We ran PBE0-D3(BJ)/SMD//B3LYP-D4 on the cleavage of the Ti–O bond by H3PO4 in water for the Ti(OH)2F-OTi(OH)3 cluster model of TiO2 (extra explicit waters: 3, etchant: 1 M, path: new group binds to the metal first) (remark: this method missed its lab check; rough, as its top isn't a saddle; the metal has fewer neighbors than in many solids, so may react far more easily than its film; the metal may hold too few waters; ωB97M-V's barriers on metals are below measured ones; forms with a further bridge, which can be much lower, were left out) and found that its Gibbs free energy of activation ΔG‡ at 25 °C for the greatest climb from the reactants or any previously reached minimum (whether or not on the path) is 47.7 kJ/mol and its log10 of the Eyring rate constant per bond (s⁻¹) at 25 °C and 1 M etchant is 4.4.

We ran PBE0-D3(BJ)//ωB97X-D3(BJ) on gaseous Y(tBu)Cl2 (name: (tert-butyl)dichloroyttrium) (remark: not checked against measurements) and found that its first vertical ionization energy is 7.92 eV, its adiabatic ionization energy is 7.13 eV, its E(neutral) − E(anion) with both at the neutral equilibrium geometry is 0.77 eV, its EA_adiab is 1.14 eV and its anion VDE is 1.29 eV.

We ran r2SCAN meta-GGA on a Zn atom (bonded to 5 O; 3.85 Å from the defect) at an O vacancy (charge +2; the missing O was bonded to 1 In, 1 Ga and 1 Zn; nearest metals Zn at 2.3 Å, Ga at 2.7 Å, In at 3.0 Å, In at 3.1 Å and Ga at 3.4 Å) in amorphous In-Ga-Zn oxide (In:Ga:Zn = 2:1:2) (remark: such values missed their lab check; a learned potential made the glass) and found that its ⁶⁷Zn NMR quadrupolar coupling parameter C_Q is -22.6 MHz and its quadrupole asymmetry parameter η is 0.81.

We ran r²SCAN+rVV10 on SnCl4 on the Si(100)-(2×1):H surface, one H on every dimer atom (molecular adsorption, coverage 0.85 nm⁻²) (remark: at best metastable, as a reacted form is lower in r2SCAN+rVV10) and found that its q_ads (Bader, net) is -0.03 e and its adsorbate-induced shift of the vacuum level is 0.09 eV.

We ran r²SCAN on r²SCAN+rVV10 geometries on a C atom (in C4H11HfN2; bonded to 3 H and N; one of 3 alike) of the adsorbed product of the step O-Hf(NMe2)3* → O-Hf(NMe2)(NMeCH2)* + HNMe2 (earlier: Hf(NMe2)4 binds at O-H and loses NMe2 as HNMe2) on hydroxylated m-HfO2(-111) with terminal and bridging OH coverages of 2.3 and 2.3 nm⁻² (surface concentration Γ = 0.76 nm⁻²) (remark: the product may have lower forms) and found that its Bader effective charge of carbon in the ground state is 0.26 e, its Bader atomic charge q(C) in the core-hole final state, hole charge counted is -0.80 e, its number of electrons gained by the adsorbate on core-hole formation from Bader analysis, which overestimates the charge transfer is 0.16 and its range of initial-state C 1s core-level shifts among like atoms (max − min) is 0.14 eV.

When wurtzite-type GaN with yttrium substituted on 8.33% of the cation sites ((0001) film, biaxial strain ε = +3%, one quasi-random cation arrangement in a Ga44Y4N48 cell) is calculated with r²SCAN+rVV10, the mean Born effective charge of Ga, ⊥ c is 2.70 e, the Z*33(Ga), mean, with axis 3 along c is 2.79 e, the mean Born effective charge of Y, ⊥ c is 3.14 e, the Z*33(Y), mean, with axis 3 along c is 3.61 e, the mean Born effective charge of N, ⊥ c is -2.74 e and the Z*33(N), mean, with axis 3 along c is -2.86 e.

When tetragonal BaIrGe3 (I4mm, tetragonal) (structure optimized with r2SCAN) is calculated with r²SCAN + spin-orbit coupling + Boltzmann transport with a constant mean free path (remark: the same calculation in r2SCAN missed its lab check; the mean Hall coefficient's sign depends on the scattering that is assumed), the normal Hall coefficient at 295 K (low field along a, negative for n-type conduction) is -0.770 ×10⁻¹⁰ m³/C, the ordinary Hall resistivity per unit field ρH/B at 295 K for weak B along c (negative for electron-like conduction) is 2.45 ×10⁻¹⁰ m³/C and the directional mean of the ordinary Hall coefficient for ωcτ ≪ 1 at 295 K (RH < 0 for electrons) is 0.303 ×10⁻¹⁰ m³/C.

We ran r2SCAN meta-GGA on Mn on the Al sublattice at the Σ3 (112)[1-10] symmetric tilt GB of Cu3Au-structured Al3Sc (most open Al substitutional site, solute coverage 1/1.64 nm⁻²) (remark: not checked against measurements) and found that its bulk-to-segregation-site energy difference for the solute, substitutional in bulk Al3Sc as reference (negative = exothermic segregation) is 0.11 eV.

We ran RPBE on the bcc Mo Σ7(321)[-111] symmetric tilt GB with Cl solute (number of solute atoms per unit GB area = 1.08 nm⁻²) (remark: the same calculation in r2SCAN missed its lab check) and found that its minimum segregation energy over all sites, relative to the most stable bulk Mo site (negative if bound) is -1.86 eV.

We ran ωB97M-V//ωB97X-D3(BJ) on the reaction CH3Cl(g) + e⁻ → CH2Cl⁻(g) + H(g) (remark: not checked against measurements) and found that its thermodynamic threshold energy at 0 K is 3.53 eV.

We ran r²SCAN + spin-orbit coupling on trigonal Pd2In3 (P-3m1, trigonal) (remark: not checked against measurements) and found that its G/A (ballistic) across (0001) is 0.418 ×10¹⁵ S/m², its G/A (ballistic) across (10-10) is 0.538 ×10¹⁵ S/m², its G/A (ballistic) across (11-20) is 0.524 ×10¹⁵ S/m², its G/A (ballistic) across (10-11) is 0.515 ×10¹⁵ S/m² and its orientation-averaged ballistic conductance per unit area is 0.505 ×10¹⁵ S/m².

When the copper-aluminum pair (Cu_i–Al_Si) in low quartz (silicon(IV) oxide) (charge -1, spin 1/2, about C2 symmetry, nucleus: O with 2 Si at 1.61 to 1.62 Å, 3.36 Å from the atom with the most spin, mean of 2 alike) is calculated with r²SCAN on HSE06 geometries (remark: this charge is never the stable one), the nuclear quadrupole coupling constant of ¹⁷O is -5.29 MHz and the N↑ − N↓ in the atom's Voronoi cell is 0.010 electrons.

We ran r2SCAN meta-GGA on the 24 Zn atoms in a-InGaZnO4 at a low density of 5.53 g/cm³ (quenched sample no. 6, free of defects) (remark: not checked against measurements; a learned potential made the glass) and found that its standard deviation of per-atom Zn 1s binding-energy shifts in the initial-state approximation is 0.31 eV, its lowest Zn 1s binding energy relative to the mean over Zn atoms (initial state) is -0.68 eV and its ΔBE_max(Zn 1s) (initial-state approximation, referenced to the site average) is 0.53 eV.

We ran r²SCAN+rVV10 on the band of the Ge-H stretch of GeH bonded to two Ge and Si (one mode per cell) on Si0.5Ge0.5(100)-(2×1) with the single dangling bond of every dimer atom passivated by H (lateral cell size 1.2 nm²) (remark: not checked against measurements; this method's intensities are noisy on Si and Ge, and weak ones by twofold or more; one random arrangement of the alloy) and found that its IR band intensity per simulation cell (electric field along the surface normal) is 5.8 km/mol.

When the reaction N-H* + SiCl4 → N-SiCl3* + HCl (first ligand exchange) on β-Si3N4(0001) bearing 6.0 NH2 groups and 6.0 NH groups per nm² (1.50 nm² slab cell) is calculated with transition-state theory on HSE06-D3(BJ)//r²SCAN+rVV10 (remark: r2SCAN+rVV10 missed its lab check on barriers; a lower path may exist), the common logarithm of the rate constant in s⁻¹ for the adsorbed reactant to cross the barrier at 400 °C is 11.1.

We ran harmonic transition-state theory on rev-vdW-DF2 on F loss from Ta(NH)F5* to give Ta(NH)F4* and F* on the N-terminated (10-11) facet of epsilon-TaN (remark: this method missed its lab check on barriers; the barrier may be far too high, as the path may not begin at the reactant's lowest pose) and found that its log10 of the rate constant of the forward reaction in s⁻¹ at 200 °C is 7.6, its log10 of the rate constant of the forward reaction in s⁻¹ at 300 °C is 8.5, its log10 of the rate constant of the forward reaction in s⁻¹ at 400 °C is 9.2 and its log10 of the reverse rate coefficient in s⁻¹ per surface site at 300 °C, for unit coverages of the reacting species is -2.7.